Calculated properties

[HSE06 + spin-orbit coupling] BaAlSiH in P3m1: thermoelectric power of the undoped crystal at 600 K = -383 μV/K, thermoelectric power of the undoped crystal at 900 K = -288 μV/K